First-principles data

Q: What does r²SCAN give for the (1 1 0) surface plane of tetragonal CrIr (P4/mmm) (5.6 Å thick film) (remark: doubtful: it includes the strain energy of another functional's geometry)?
A: The γ_surf is 2.76 J/m^2.

Q: What does SevenNet-0 (machine-learned potential) give for trigonal AgCu4Al3 (P3m1)?
A: The G_VRH is 32.41 GPa, the isotropic Young's modulus in the Voigt–Reuss–Hill (VRH) scheme is 88.52 GPa, the second-order elastic constant C11 is 140.5 GPa, the second-order elastic constant C12 is 87.58 GPa, the second-order elastic constant C13 is 86.53 GPa and the second-order elastic constant C33 is 194.6 GPa.

Task: estimate the GGA-PBEsol result for tetragonal La4Ag2O (I4/mmm).
Answer: density of states within about 0.2 eV of the Fermi energy 0.827 states/eV per atom, G_VRH 19.62 GPa, isotropic Young's modulus in the Voigt–Reuss–Hill (VRH) scheme 53.48 GPa, second-order elastic constant C11 102.6 GPa, second-order elastic constant C12 37.71 GPa and second-order elastic constant C13 51.59 GPa

Task: estimate the PET-MAD-S 1.6 (machine-learned potential) result for the (0001) surface of Pd2TeSe6 (P-31m) (4.8 Å film).
Answer: γ_surf 0.06 J/m^2